Simulation summary

bare Re(0001), ordered monolayer of the thiol C18H38S (R-SH → RS* + ½ H2, R = octadecyl) | BEEF-vdW on rev-vdW-DF2 geometries (remark: not checked against measurements; a small difference, which magnifies errors) | ΔE per added molecule (3.81 → 4.36 molecules/nm², ΔE < 0 favorable) -1.7 eV | ΔE per added molecule (4.36 → 5.08 molecules/nm², ΔE < 0 favorable) -1.0 eV
bare (101)-oriented anatase TiO2 substrate, ordered monolayer of the phosphonic acid C11H23O3P (R-PO(OH)2 → RPO3H* + H*, R = undec-10-enyl, H* on a surface anion) | BEEF-vdW on rev-vdW-DF2 geometries (remark: not checked against measurements; a small difference, which magnifies errors) | ΔE per added molecule (2.58 → 3.45 molecules/nm², ΔE < 0 favorable) -2.4 eV
clean NiAl(110) surface, ordered monolayer of the thiol C6H5F9S (R-SH → RS* + ½ H2, R = 1H,1H,2H,2H-perfluorohexyl) | rev-vdW-DF2 (remark: not checked against measurements; a small difference, which magnifies errors) | ΔE per added molecule (2.47 → 2.89 molecules/nm², ΔE < 0 favorable) -1.7 eV | ΔE per added molecule (2.89 → 3.46 molecules/nm², ΔE < 0 favorable) -1.7 eV
clean GaN(10-10) surface, ordered monolayer of the phosphonic acid C4H11O3P (R-PO(OH)2 → RPO3H* + H*, R = butyl, H* on a surface anion) | rev-vdW-DF2 (remark: not checked against measurements; a small difference, which magnifies errors; at one density or more, protons moved, so the layer isn't quite the equation's product) | ΔE per added molecule (2.43 → 3.04 molecules/nm², ΔE < 0 favorable) -5.7 eV | ΔE per added molecule (3.04 → 4.06 molecules/nm², ΔE < 0 favorable) -1.9 eV
bare rutile SnO2(110), ordered monolayer of the thiol C11H25NS (R-SH → RS* + H*, R = 11-aminoundecyl, H* on a surface anion) | BEEF-vdW on rev-vdW-DF2 geometries (remark: not checked against measurements; sensitive to the slab's thickness; a small difference, which magnifies errors) | ΔE per added molecule (2.33 → 3.11 molecules/nm², ΔE < 0 favorable) -1.9 eV | ΔE per added molecule (3.11 → 4.66 molecules/nm², ΔE < 0 favorable) -0.5 eV
clean AlN(10-10) surface, ordered monolayer of the alcohol C4H10O (R-OH → RO* + H*, R = butyl, H* on a surface anion) | BEEF-vdW on rev-vdW-DF2 geometries (remark: not checked against measurements; a small difference, which magnifies errors) | ΔE per added molecule (2.59 → 3.24 molecules/nm², ΔE < 0 favorable) -4.0 eV | ΔE per added molecule (3.24 → 4.32 molecules/nm², ΔE < 0 favorable) -2.7 eV
bare Pt(111), ordered monolayer of the phosphonic acid C2H7O3P (R-PO(OH)2 → RPO3H* + ½ H2, R = ethyl) | r²SCAN+rVV10 on rev-vdW-DF2 geometries (remark: not checked against measurements; a small difference, which magnifies errors) | ΔE per added molecule (3.75 → 4.28 molecules/nm², ΔE < 0 favorable) -0.9 eV
bare Al(111), ordered monolayer of the carboxylic acid C19H38O2 (R-COOH → RCOO* + ½ H2, R = octadecyl) | BEEF-vdW on rev-vdW-DF2 geometries (remark: not checked against measurements; a thicker slab binds a little more weakly; a small difference, which magnifies errors) | ΔE per added molecule (3.63 → 4.15 molecules/nm², ΔE < 0 favorable) -2.4 eV | ΔE per added molecule (4.15 → 4.84 molecules/nm², ΔE < 0 favorable) -1.2 eV